First-principles data

WPd₅Cu₄ (P4/mmm), neutral tungsten monovacancy (V_W), calculated in a cell of 40 atoms
functional: BEEF-vdW
density of states within about 0.4 eV of the Fermi level: 0.709 states/eV per atom